Simulation summary

Crystal; Symmetry; Case; Theory; Remark; Result
ScCuSe2; P3m1; (11-20) surface, 11.7 Å film; HISS; doubtful: it includes the strain energy of another functional's geometry; surface energy γ 0.58 J/m²
V10Co; C2/m; -; LDA; -; DOS within ~0.4 eV of E_F 1.292 states/eV per atom
(001) ZrCoGe surface; P4/nmm; 6.4 Å thick film; PBEsol+DMFT; -; computed E_g 0.00 eV
Y₂RuAgC; P4/mmm; lanthanum replacing yttrium, 1 out of 12; optB88-vdW; doubtful: it includes the strain energy of another functional's geometry; substitution energy E_sub 0.61 eV